First-principles data

PBE0@PBE predicts that a (10-10)-oriented surface of wurtzite GaN (8.3-Å-thick slab) has a theoretical smallest direct gap of 3.580 eV. Experiment gives bulk GaN (P63mc) a band gap of 3.36 eV (bulk).